{"compound": "ferroelectric orthorhombic HfO2", "system": "silicon–silicon complex (Si_Hf–Si_Hf), charge +1, spin 1/2, about C1 symmetry, nucleus: Hf with 7 O at 2.03 to 2.29 Å, 3.71 Å from the atom with the most spin", "method": "HSE", "remark": "a lower, rearranged state exists; the electron may be partly the host's own", "net spin within the atom's Voronoi cell [electrons]": -0.002, "d-orbital spin population in the atom's PAW sphere [electrons]": -0.002}
{"compound": "4H-SiC", "system": "rhodium at an interstitial site, 4H polytype, charge +2, spin 1/2, about Cs symmetry, nucleus: Si with 4 C at 1.85 to 1.94 Å, 2.65 Å from the atom with the most spin", "method": "r²SCAN on HSE06 geometries", "net spin within the atom's Voronoi cell [electrons]": 0.006}